Relaxed structures from a DFT study of atomic Ta adsorbed on Si-terminated TaSi2(10-12) precovered with 2.6 SiCl per nm²

They can include metastable forms and reference structures, such as a clean host or a free molecule. Learned potentials proposed many of the starting structures, and made any amorphous part.

A slab (Cl4Si64Ta28), relaxed in rev-vdW-DF2 with the first 45 atoms held:
96
Lattice="14.3049 0 0 -4.6427 10.6756 0 0 0 25" pbc="T T F"
Si 10.787 1.638 6
Si 6.519 2.264 6.038
Si -0.298 5.197 6
Si 9.74 5.822 6.038
Si 2.923 8.755 6
Si -1.344 9.381 6.038
Si 13.721 0.529 6.488
Si 2.636 4.087 6.488
Si 5.857 7.646 6.488
Ta 8.317 0.564 6.88
Si 4.068 1.101 6.86
Ta 11.538 4.123 6.88
Si 7.289 4.66 6.86
Ta 0.454 7.681 6.88
Si 10.509 8.218 6.86
Ta 0.257 3.004 7.31
Ta 3.478 6.563 7.31
Ta 6.698 10.121 7.31
Ta 1.67 0.107 7.74
Ta 4.891 3.665 7.74
Ta 8.112 7.224 7.74
Si 9.069 3.049 7.759
Si -2.015 6.607 7.759
Si 1.205 10.166 7.759
Si 12.182 1.921 8.132
Si 1.098 5.48 8.132
Si 4.319 9.038 8.132
Si 6.761 2.045 8.581
Si 2.493 2.671 8.62
Si 9.981 5.604 8.581
Si 5.714 6.229 8.62
Si -1.103 9.162 8.581
Si 8.935 9.788 8.62
Si 9.695 0.936 9.069
Si -1.389 4.494 9.069
Si 1.831 8.053 9.069
Si 0.042 1.508 9.442
Si 3.263 5.067 9.442
Si 6.483 8.625 9.442
Ta 4.291 0.971 9.461
Ta 7.512 4.53 9.461
Ta 10.733 8.088 9.461
Ta 10.536 3.411 9.891
Ta -0.548 6.97 9.891
Ta 2.672 10.528 9.891
Ta 11.946 0.502 10.341
Si 5.046 3.451 10.31
Si 8.28 7.023 10.318
Ta 4.087 7.594 10.322
Si -2.813 10.575 10.313
Ta 0.864 4.082 10.36
Si 8.187 2.291 10.716
Si 11.407 5.875 10.697
Si 0.289 9.431 10.69
Si 5.997 6.021 11.142
Si 2.762 2.491 11.184
Si 12.777 3.07 11.167
Si 1.658 6.633 11.197
Si 9.217 9.605 11.189
Si 4.922 10.182 11.194
Si 8.874 4.867 11.634
Si 5.657 1.322 11.707
Si -2.207 8.43 11.696
Si 2.439 8.991 11.94
Ta 0.323 1.44 12.017
Ta 3.539 5.012 11.985
Ta 6.798 8.537 12.027
Si 10.359 1.932 12.19
Si -0.734 5.489 12.227
Ta 3.251 0.239 12.433
Ta 6.459 3.796 12.425
Ta 9.747 7.327 12.449
Ta 11.11 4.465 12.831
Ta 7.872 0.809 12.875
Ta 0.059 8.067 12.856
Si 12.187 0.407 13.006
Si 1.153 4.077 13.046
Si 4.336 7.5 13.008
Si 4.201 2.693 13.278
Si 7.313 6.232 13.332
Si -3.637 9.778 13.278
Si 12.877 2.752 13.607
Si 8.777 3.255 13.602
Si 1.954 6.472 13.681
Si -2.182 6.897 13.662
Si 5.107 9.843 13.671
Si 0.807 10.488 13.749
Si 2.019 2.06 14.039
Si 5.159 5.462 14.041
Si 8.501 9.086 14.035
Ta 2.7 8.956 14.381
Si 9.305 5.517 14.484
Cl 1.529 1.789 16.047
Cl 4.638 5.359 16.067
Cl 7.993 8.995 16.055
Cl 9.625 5.772 16.521

A slab (Cl4Si64Ta28), relaxed in rev-vdW-DF2 with the first 45 atoms held:
96
Lattice="14.3049 0 0 -4.6427 10.6756 0 0 0 25" pbc="T T F"
Si 10.787 1.638 6
Si 6.519 2.264 6.038
Si -0.298 5.197 6
Si 9.74 5.822 6.038
Si 2.923 8.755 6
Si -1.344 9.381 6.038
Si 13.721 0.529 6.488
Si 2.636 4.087 6.488
Si 5.857 7.646 6.488
Ta 8.317 0.564 6.88
Si 4.068 1.101 6.86
Ta 11.538 4.123 6.88
Si 7.289 4.66 6.86
Ta 0.454 7.681 6.88
Si 10.509 8.218 6.86
Ta 0.257 3.004 7.31
Ta 3.478 6.563 7.31
Ta 6.698 10.121 7.31
Ta 1.67 0.107 7.74
Ta 4.891 3.665 7.74
Ta 8.112 7.224 7.74
Si 9.069 3.049 7.759
Si -2.015 6.607 7.759
Si 1.205 10.166 7.759
Si 12.182 1.921 8.132
Si 1.098 5.48 8.132
Si 4.319 9.038 8.132
Si 6.761 2.045 8.581
Si 2.493 2.671 8.62
Si 9.981 5.604 8.581
Si 5.714 6.229 8.62
Si -1.103 9.162 8.581
Si 8.935 9.788 8.62
Si 9.695 0.936 9.069
Si -1.389 4.494 9.069
Si 1.831 8.053 9.069
Si 0.042 1.508 9.442
Si 3.263 5.067 9.442
Si 6.483 8.625 9.442
Ta 4.291 0.971 9.461
Ta 7.512 4.53 9.461
Ta 10.733 8.088 9.461
Ta 10.536 3.411 9.891
Ta -0.548 6.97 9.891
Ta 2.672 10.528 9.891
Ta 11.929 0.514 10.304
Si 5.062 3.453 10.326
Ta 0.874 4.083 10.346
Si 8.269 7.004 10.303
Ta 4.095 7.605 10.322
Si -2.824 10.57 10.313
Si 8.188 2.317 10.709
Si 11.403 5.869 10.704
Si 0.31 9.42 10.696
Si 2.75 2.455 11.172
Si 12.781 3.085 11.17
Si 5.993 6.028 11.159
Si 1.678 6.621 11.189
Si 9.139 9.566 11.192
Si 4.919 10.2 11.189
Si -2.214 8.454 11.641
Si 5.659 1.309 11.675
Si 8.878 4.879 11.717
Ta 3.541 4.962 12.007
Ta 6.752 8.557 12.007
Si 2.457 8.989 11.956
Ta 0.3 1.398 12.059
Si 10.386 1.918 12.193
Si -0.691 5.486 12.246
Ta 3.258 0.206 12.447
Ta 6.535 3.79 12.447
Ta 9.746 7.351 12.376
Ta 7.894 0.875 12.855
Ta 11.121 4.468 12.854
Ta 0.06 8.078 12.875
Si 12.19 0.298 12.952
Si 1.15 4.01 13.027
Si 4.33 7.488 12.965
Si 7.392 6.302 13.206
Si -3.834 9.79 13.277
Si 4.088 2.728 13.368
Si 12.782 2.663 13.591
Si -2.253 6.863 13.588
Si 8.911 3.291 13.659
Si 1.935 6.409 13.659
Si 5.002 9.816 13.689
Si 0.872 10.534 13.839
Si 5.221 5.489 13.994
Si 1.944 1.895 14.071
Ta 2.675 8.859 14.414
Si 6.116 2.085 14.537
Si -1.788 9.216 14.475
Cl 4.71 5.578 16.03
Cl 1.443 1.867 16.091
Cl -1.575 9.38 16.54
Cl 6.516 2.412 16.555

A slab (Cl4Si64Ta28), relaxed in rev-vdW-DF2 with the first 45 atoms held:
96
Lattice="14.3049 0 0 -4.6427 10.6756 0 0 0 25" pbc="T T F"
Si 10.787 1.638 6
Si 6.519 2.264 6.038
Si -0.298 5.197 6
Si 9.74 5.822 6.038
Si 2.923 8.755 6
Si -1.344 9.381 6.038
Si 13.721 0.529 6.488
Si 2.636 4.087 6.488
Si 5.857 7.646 6.488
Ta 8.317 0.564 6.88
Si 4.068 1.101 6.86
Ta 11.538 4.123 6.88
Si 7.289 4.66 6.86
Ta 0.454 7.681 6.88
Si 10.509 8.218 6.86
Ta 0.257 3.004 7.31
Ta 3.478 6.563 7.31
Ta 6.698 10.121 7.31
Ta 1.67 0.107 7.74
Ta 4.891 3.665 7.74
Ta 8.112 7.224 7.74
Si 9.069 3.049 7.759
Si -2.015 6.607 7.759
Si 1.205 10.166 7.759
Si 12.182 1.921 8.132
Si 1.098 5.48 8.132
Si 4.319 9.038 8.132
Si 6.761 2.045 8.581
Si 2.493 2.671 8.62
Si 9.981 5.604 8.581
Si 5.714 6.229 8.62
Si -1.103 9.162 8.581
Si 8.935 9.788 8.62
Si 9.695 0.936 9.069
Si -1.389 4.494 9.069
Si 1.831 8.053 9.069
Si 0.042 1.508 9.442
Si 3.263 5.067 9.442
Si 6.483 8.625 9.442
Ta 4.291 0.971 9.461
Ta 7.512 4.53 9.461
Ta 10.733 8.088 9.461
Ta 10.536 3.411 9.891
Ta -0.548 6.97 9.891
Ta 2.672 10.528 9.891
Si 5.059 3.458 10.304
Ta 0.868 4.039 10.312
Si 8.265 7.014 10.31
Si -2.805 10.575 10.325
Ta 11.949 0.517 10.351
Ta 4.077 7.621 10.361
Si 8.193 2.317 10.697
Si 11.381 5.859 10.693
Si 0.313 9.431 10.716
Si 2.785 2.476 11.162
Si 12.758 3.071 11.194
Si 5.997 6.043 11.191
Si 1.703 6.632 11.184
Si 9.189 9.586 11.156
Si 4.899 10.213 11.18
Si 5.675 1.302 11.678
Si 8.873 4.878 11.703
Si -2.212 8.43 11.671
Si -0.773 5.44 11.945
Ta 0.339 1.428 12.027
Ta 3.573 4.993 12.014
Ta 6.739 8.563 12
Si 10.38 1.948 12.248
Si 2.474 9.056 12.17
Ta 6.496 3.779 12.407
Ta 9.687 7.355 12.418
Ta 3.298 0.226 12.455
Ta 7.901 0.911 12.843
Ta 11.146 4.508 12.869
Ta 0.003 7.957 12.867
Si 12.237 0.477 13.03
Si 1.119 3.975 12.952
Si 4.284 7.51 13.043
Si 4.233 2.65 13.227
Si 7.477 6.228 13.29
Si -3.778 9.813 13.341
Si 8.862 3.32 13.624
Si 4.982 9.837 13.611
Si 1.03 10.442 13.649
Si -1.259 2.901 13.663
Si 1.882 6.351 13.674
Si -2.434 6.915 13.827
Si 2.049 2.007 13.997
Si 5.335 5.57 14.028
Si 8.353 9.056 14.05
Ta -0.478 5.391 14.394
Si -1.768 9.144 14.521
Cl 1.551 2.098 16.035
Cl 4.809 5.291 16.031
Cl 7.856 8.862 16.064
Cl -1.389 9.509 16.539

A slab (Cl4Si64Ta28), relaxed in rev-vdW-DF2 with the first 45 atoms held:
96
Lattice="14.3049 0 0 -4.6427 10.6756 0 0 0 25" pbc="T T F"
Si 10.787 1.638 6
Si 6.519 2.264 6.038
Si -0.298 5.197 6
Si 9.74 5.822 6.038
Si 2.923 8.755 6
Si -1.344 9.381 6.038
Si 13.721 0.529 6.488
Si 2.636 4.087 6.488
Si 5.857 7.646 6.488
Ta 8.317 0.564 6.88
Si 4.068 1.101 6.86
Ta 11.538 4.123 6.88
Si 7.289 4.66 6.86
Ta 0.454 7.681 6.88
Si 10.509 8.218 6.86
Ta 0.257 3.004 7.31
Ta 3.478 6.563 7.31
Ta 6.698 10.121 7.31
Ta 1.67 0.107 7.74
Ta 4.891 3.665 7.74
Ta 8.112 7.224 7.74
Si 9.069 3.049 7.759
Si -2.015 6.607 7.759
Si 1.205 10.166 7.759
Si 12.182 1.921 8.132
Si 1.098 5.48 8.132
Si 4.319 9.038 8.132
Si 6.761 2.045 8.581
Si 2.493 2.671 8.62
Si 9.981 5.604 8.581
Si 5.714 6.229 8.62
Si -1.103 9.162 8.581
Si 8.935 9.788 8.62
Si 9.695 0.936 9.069
Si -1.389 4.494 9.069
Si 1.831 8.053 9.069
Si 0.042 1.508 9.442
Si 3.263 5.067 9.442
Si 6.483 8.625 9.442
Ta 4.291 0.971 9.461
Ta 7.512 4.53 9.461
Ta 10.733 8.088 9.461
Ta 10.536 3.411 9.891
Ta -0.548 6.97 9.891
Ta 2.672 10.528 9.891
Ta 11.931 0.502 10.295
Si 5.055 3.448 10.329
Ta 0.865 4.067 10.335
Si 8.266 6.992 10.297
Ta 4.102 7.621 10.334
Si -2.816 10.578 10.33
Si 8.185 2.321 10.691
Si 11.401 5.869 10.701
Si 0.319 9.421 10.711
Si 2.739 2.482 11.208
Si 12.783 3.075 11.176
Si 5.99 6.026 11.167
Si 1.684 6.621 11.158
Si 9.141 9.536 11.157
Si 4.908 10.169 11.155
Si 5.659 1.309 11.64
Si 8.874 4.873 11.729
Si -2.242 8.463 11.66
Ta 0.24 1.335 12.05
Ta 3.544 4.997 12.019
Ta 6.726 8.534 12.01
Si 10.404 1.913 12.176
Si -0.683 5.442 12.23
Si 2.498 9.063 12.171
Ta 6.548 3.784 12.432
Ta 9.723 7.324 12.366
Ta 3.253 0.243 12.539
Ta 7.926 0.916 12.821
Ta 11.129 4.436 12.846
Ta 0.018 8.028 12.841
Si 12.159 0.254 12.948
Si 1.233 4.06 13.043
Si 4.305 7.487 13.003
Si 7.409 6.285 13.213
Si -4.072 9.723 13.342
Si 4.101 2.867 13.411
Si 12.736 2.578 13.591
Si 1.899 6.468 13.608
Si -2.257 6.798 13.555
Si 4.98 9.837 13.6
Si 8.94 3.268 13.653
Si 1.02 10.42 13.737
Si 5.268 5.463 14.02
Si 1.675 1.92 14.053
Si 6.171 2.026 14.407
Si -1.967 9.18 14.399
Ta 3.854 0.982 15.092
Cl 4.805 5.475 16.059
Cl 1.473 1.865 16.231
Cl -1.371 9.615 16.539
Cl 5.792 2.06 16.585

A slab (Cl4Si64Ta28), relaxed in rev-vdW-DF2 with the first 45 atoms held:
96
Lattice="14.3049 0 0 -4.6427 10.6756 0 0 0 25" pbc="T T F"
Si 10.787 1.638 6
Si 6.519 2.264 6.038
Si -0.298 5.197 6
Si 9.74 5.822 6.038
Si 2.923 8.755 6
Si -1.344 9.381 6.038
Si 13.721 0.529 6.488
Si 2.636 4.087 6.488
Si 5.857 7.646 6.488
Ta 8.317 0.564 6.88
Si 4.068 1.101 6.86
Ta 11.538 4.123 6.88
Si 7.289 4.66 6.86
Ta 0.454 7.681 6.88
Si 10.509 8.218 6.86
Ta 0.257 3.004 7.31
Ta 3.478 6.563 7.31
Ta 6.698 10.121 7.31
Ta 1.67 0.107 7.74
Ta 4.891 3.665 7.74
Ta 8.112 7.224 7.74
Si 9.069 3.049 7.759
Si -2.015 6.607 7.759
Si 1.205 10.166 7.759
Si 12.182 1.921 8.132
Si 1.098 5.48 8.132
Si 4.319 9.038 8.132
Si 6.761 2.045 8.581
Si 2.493 2.671 8.62
Si 9.981 5.604 8.581
Si 5.714 6.229 8.62
Si -1.103 9.162 8.581
Si 8.935 9.788 8.62
Si 9.695 0.936 9.069
Si -1.389 4.494 9.069
Si 1.831 8.053 9.069
Si 0.042 1.508 9.442
Si 3.263 5.067 9.442
Si 6.483 8.625 9.442
Ta 4.291 0.971 9.461
Ta 7.512 4.53 9.461
Ta 10.733 8.088 9.461
Ta 10.536 3.411 9.891
Ta -0.548 6.97 9.891
Ta 2.672 10.528 9.891
Ta 11.943 0.503 10.341
Si 5.057 3.458 10.321
Si 8.28 7.024 10.302
Ta 4.086 7.592 10.324
Si -2.808 10.574 10.31
Ta 0.871 4.079 10.355
Si 8.185 2.302 10.719
Si 11.406 5.864 10.71
Si 0.284 9.426 10.695
Si 5.997 6.026 11.146
Si 2.778 2.494 11.189
Si 12.782 3.067 11.155
Si 1.66 6.629 11.199
Si 9.222 9.619 11.191
Si 4.921 10.19 11.194
Si 8.896 4.87 11.641
Si 5.663 1.319 11.699
Si -2.241 8.429 11.728
Si 2.431 8.988 11.939
Ta 0.338 1.456 12.002
Ta 3.544 5.01 12.003
Ta 6.795 8.554 12.016
Si 10.369 1.885 12.193
Si -0.75 5.51 12.218
Ta 3.255 0.236 12.433
Ta 6.489 3.797 12.445
Ta 9.667 7.364 12.486
Ta 11.113 4.4 12.834
Ta 7.872 0.796 12.867
Ta 0.042 8.056 12.861
Si 12.231 0.428 13.01
Si 1.12 4.055 13.031
Si 4.34 7.519 12.995
Si 7.372 6.217 13.231
Si 4.234 2.684 13.297
Si -3.657 9.837 13.301
Si 12.94 2.764 13.591
Si 8.827 3.231 13.556
Si 1.951 6.47 13.681
Si -2.215 6.882 13.729
Si 5.105 9.835 13.68
Si 0.804 10.473 13.746
Si 2.05 2.064 14.033
Si 5.216 5.53 14.028
Si 8.503 9.139 14.067
Ta 2.706 8.958 14.381
Si 10.008 5.888 14.558
Cl 1.532 1.799 16.037
Cl 4.747 5.438 16.065
Cl 7.941 9 16.069
Cl 9.746 5.926 16.607

A slab (Cl4Si64Ta27), relaxed in rev-vdW-DF2 with the first 45 atoms held:
95
Lattice="14.3049 0 0 -4.6427 10.6756 0 0 0 25" pbc="T T F"
Si 10.787 1.638 6
Si 6.519 2.264 6.038
Si -0.298 5.197 6
Si 9.74 5.822 6.038
Si 2.923 8.755 6
Si -1.344 9.381 6.038
Si 13.721 0.529 6.488
Si 2.636 4.087 6.488
Si 5.857 7.646 6.488
Ta 8.317 0.564 6.88
Si 4.068 1.101 6.86
Ta 11.538 4.123 6.88
Si 7.289 4.66 6.86
Ta 0.454 7.681 6.88
Si 10.509 8.218 6.86
Ta 0.257 3.004 7.31
Ta 3.478 6.563 7.31
Ta 6.698 10.121 7.31
Ta 1.67 0.107 7.74
Ta 4.891 3.665 7.74
Ta 8.112 7.224 7.74
Si 9.069 3.049 7.759
Si -2.015 6.607 7.759
Si 1.205 10.166 7.759
Si 12.182 1.921 8.132
Si 1.098 5.48 8.132
Si 4.319 9.038 8.132
Si 6.761 2.045 8.581
Si 2.493 2.671 8.62
Si 9.981 5.604 8.581
Si 5.714 6.229 8.62
Si -1.103 9.162 8.581
Si 8.935 9.788 8.62
Si 9.695 0.936 9.069
Si -1.389 4.494 9.069
Si 1.831 8.053 9.069
Si 0.042 1.508 9.442
Si 3.263 5.067 9.442
Si 6.483 8.625 9.442
Ta 4.291 0.971 9.461
Ta 7.512 4.53 9.461
Ta 10.733 8.088 9.461
Ta 10.536 3.411 9.891
Ta -0.548 6.97 9.891
Ta 2.672 10.528 9.891
Ta 11.954 0.497 10.321
Si 5.05 3.45 10.308
Ta 0.861 4.061 10.34
Si 8.274 7.026 10.317
Ta 4.082 7.619 10.335
Si -2.806 10.578 10.311
Si 8.19 2.302 10.695
Si 11.402 5.878 10.69
Si 0.322 9.435 10.69
Si 2.772 2.48 11.186
Si 12.771 3.062 11.162
Si 5.979 6.026 11.155
Si 1.673 6.638 11.169
Si 9.217 9.604 11.187
Si 4.907 10.184 11.179
Si 8.872 4.881 11.636
Si 5.65 1.317 11.703
Si -2.203 8.43 11.689
Ta 0.32 1.444 12.015
Ta 3.525 5.008 12.001
Ta 6.771 8.542 12.04
Si 10.374 1.943 12.205
Si -0.736 5.492 12.19
Si 2.49 9.06 12.197
Ta 3.275 0.22 12.412
Ta 6.466 3.795 12.422
Ta 9.742 7.338 12.434
Ta 7.895 0.896 12.838
Ta 11.118 4.473 12.827
Ta 0.038 8.029 12.831
Si 12.231 0.403 12.969
Si 1.123 3.953 13.001
Si 4.335 7.501 12.994
Si 4.222 2.661 13.269
Si 7.331 6.223 13.337
Si -3.638 9.779 13.26
Si 12.861 2.747 13.605
Si 8.788 3.288 13.603
Si 1.759 6.287 13.603
Si 4.961 9.815 13.618
Si 1.003 10.425 13.64
Si -2.189 6.887 13.656
Si 2.077 1.981 14.029
Si 8.506 9.083 14.033
Si 5.177 5.474 14.056
Si 9.347 5.559 14.485
Cl 1.55 1.755 16.029
Cl 7.982 9.007 16.044
Cl 4.634 5.293 16.056
Cl 9.654 5.813 16.52
